Crystal, Space group, Case, Method, Average volume per atom [Å3/atom]
SnSeS4, P2/m, at a pressure of 4 GPa, r²SCAN+rVV10, 20